Simulation summary

Calculations on a shorted capacitor of polar (Pca21) Hf0.5Zr0.5O2 (001) between Ti-ended TiN(111) electrodes (8 cation planes thick, ordered alloy, rock-salt TiN strained to fit the film, single domain, polarization counted from cubic fluorite, with Si in place of all the outermost cations at its top interface, polarized away from the top interface, at the interface that the polarization points toward) with r2SCAN+rVV10 (remark: not checked against measurements; an interface reacted; the film became distorted at an interface; the film reconstructed here) yield an areal density of contacts between oxygen in the film and titanium in the electrode of 22.7 per nm², a smallest interatomic separation between film-side O and electrode-side Ti of 2.08 Å, an average O(film)–Ti(electrode) bond length of 2.18 Å, an areal density of contacts between hafnium in the film and titanium in the electrode of 12.6 per nm², a smallest interatomic separation between film-side Hf and electrode-side Ti of 2.88 Å and an average Hf(film)–Ti(electrode) bond length of 3.27 Å.